Calculated properties

r2SCAN predicts that Ra3RuO6 (C2/m) has a strongest hopping in the frontier d bands of 0.064 eV, a spread of the frontier d orbitals' levels of 0.10 eV, a width W of the frontier d bands of 0.83 eV and a dimensions in which the strong hoppings join the ions of 3.